crystal	case	functional	remark	result
Ru(0001), with a full layer of H in fcc hollows	reaction aniline → NHPh* + H* (by N-H scission), 1.01 nm² cell	RPBE//r2SCAN+rVV10	r2SCAN+rVV10 missed its lab check on barriers	Ea from the adsorbed state 2.10 eV; transition-state energy relative to the separated reactants 2.49 eV
a-Si3N4 slab terminated by NH2 (4.3 nm⁻²) and NH (4.3 nm⁻²)	reaction N-H* + Hf(NO3)4 → N-Hf(NO3)3* + HNO3, surface cell area 1.16 nm², p = 10 Pa	transition-state theory on HSE06-D3(BJ)//r2SCAN+rVV10	r2SCAN+rVV10 missed its lab check on sticking probabilities; crowded by its periodic images; its edge-sharing tetrahedra may be unusually reactive; one patch of a glass that a learned potential made; the slab has a lower form	Arrhenius activation energy referenced to the adsorbed state at 250 °C 1.00 eV; decadic logarithm of the rate coefficient in s⁻¹ for reaction out of the adsorbed state at 250 °C 2.5; log10 kr (reverse reaction, kr in s⁻¹) at 250 °C 11.5; log10 of the probability of reaction per gas-surface collision at 250 °C -0.6
methyl-functionalized amorphous SiO2 (model of SiOCH) with 2.8 Si-CH3/nm² and 1.4 OH/nm²	(ethylcyclopentadienyl)(pyrrolyl)ruthenium adsorbed on a full inhibitor layer of bis(dimethylamino)dimethylsilane (bound by SiMe2(NMe2)2 + H* → SiC4H12N* + C2H7N; 0.7 per nm²), lateral cell area: 1.45 nm²	transition-state theory on ωB97M-V//r2SCAN+rVV10	not checked against measurements; one patch of a glass that a learned potential made; the slab may have a lower form; with estimated vibrations	Arrhenius activation energy of molecular desorption at 250 °C 0.68 eV; log10[k_des,mol (s⁻¹)] at 150 °C 9.9; log10[k_des,mol (s⁻¹)] at 250 °C 11.4; log10[k_des,mol (s⁻¹)] at 350 °C 12.5
aqueous conversion of [Ga(C2H5O7P2)(OH)(H2O)2]⁻ (trigonal bipyramidal, singlet, ligand bound by 2 phosphoryl O, protonated at alcohol O and phosphoryl O) to [Ga(C2H6O7P2)(OH)2(H2O)]⁻ (trigonal bipyramidal, singlet, ligand bound by 2 phosphoryl O, protonated at alcohol O and phosphoryl O ×2)	balanced by liquid water; ligand, in any protonation state: 1-hydroxyethane-1,1-diphosphonate	LC-ωPBE-D3(BJ)/SMD//B3LYP-D4 with no outer waters	not checked against measurements	standard Gibbs energy difference (products − reactants) at 25 °C 6.5 kJ mol⁻¹
fivefold site of GaF3(01-12)	reaction Ga* + 3 F* + HNMe2(g) → Ga vacancy + GaF2(NMe2)(g) + HF(g) at a top Ga atom (originally bonded to 5 F), lateral cell area of 2.01 nm²	ωB97M-V//r2SCAN+rVV10	r2SCAN+rVV10 missed its lab check on which materials etch	overall ΔE per removed atom 4.76 eV
W/Cl/W sandwich with bcc (110) leads and an Cl coverage of 7 atoms/nm²	from bottom to top, no twist between close-packed directions	DFT-r2SCAN	an idealized interface; a lower structure may exist	chlorine net Bader charge per unit area -5.3 e/nm²
H-capped germanium (100)-(2×1) surface, one H on each atom of the dimers	reaction Ge-H* + GeCl4 → Ge-Cl* + GeHCl3, surface cell area 1.28 nm², p = 10 Pa	transition-state theory on optB88-vdW//r2SCAN+rVV10	r2SCAN+rVV10 missed its lab check on sticking probabilities; with estimated vibrations	common logarithm of the net per-site reaction rate in s⁻¹ at 150 °C, competition from other reactions ignored -6.0; common logarithm of the net per-site reaction rate in s⁻¹ at 250 °C, competition from other reactions ignored -4.7; common logarithm of the net per-site reaction rate in s⁻¹ at 350 °C, competition from other reactions ignored -3.8; common logarithm of the net per-site reaction rate in s⁻¹ at 450 °C, competition from other reactions ignored -3.2
the gas-phase addition MoO2Cl2 + Si2H6 → MoO(SiH3O)(SiH3)Cl2	-	transition-state theory with Eckart tunneling on PBE0-D3(BJ)//ωB97X-D3(BJ)	not checked against measurements; may be far slower at low pressure	log10 k_HPL at 100 °C (k in cm³/molecule/s) -31.8; log10 k_HPL at 200 °C (k in cm³/molecule/s) -28.2; log10 k_HPL at 300 °C (k in cm³/molecule/s) -25.9; log10 k_HPL at 400 °C (k in cm³/molecule/s) -24.2